Computed values

Task: estimate the r2SCAN+rVV10 result for ZnHf4Se8 in Pmma, no. 51.
Answer: magnetic moment 0.00 μB per atom

Q: What does Boltzmann equation in PET-MAD, on a structure that the potential relaxed and DFT didn't give for Li2Be2SiS5 in P1, no. 1 (temperature: 300)?
A: The mean lattice thermal conductivity at 300 K by the Boltzmann equation in a learned potential is 15.88 W/(m K), the lattice thermal conductivity in its best direction at 300 K by the Boltzmann equation in a learned potential is 17.72 W/(m K), the lattice thermal conductivity in its worst direction at 300 K by the Boltzmann equation in a learned potential is 14.76 W/(m K), the ratio of the best direction's lattice thermal conductivity to the worst's at 300 K by the Boltzmann equation in a learned potential is 1.20, the mean lattice thermal conductivity with one isotope of each element at 300 K by the Boltzmann equation in a learned potential is 16.10 W/(m K) and the mean width of the phonons, as a share of their frequency, at 300 K by the Boltzmann equation in a learned potential is 0.82 %.

Q: What does r2SCAN give for the (011) surface of Mo3C2 in Pmn21?
A: The surface energy is 2.62 J/m².

Q: What does r2SCAN give for BaIr2B2 in I4/mmm?
A: The width of the hyperbolic range of photon energy is 0.00 eV, the chroma C* is 4, the lightness L* is 66, the redness a* is -4, the yellowness b* is 0.0 and the least plasma energy over polarisations is 2.60 eV.

Q: What does r2SCAN+rVV10 give for Ge7As7P24 in P-1, no. 2?
A: The magnetic moment is 0.00 μB per atom.

Q: What does r2SCAN give for Tl2Zn3S4 in Ibam, no. 72?
A: The volume is 23.0 Å³ per atom.

Q: What does HSE06 give for AsP7 in P1?
A: The theoretical least direct gap is 1.53 eV and the density is 3.06 g/cm³.

Task: estimate the r2SCAN result for Mg2BeS3 in Imm2, no. 44.
Answer: volume 19.7 Å³ per atom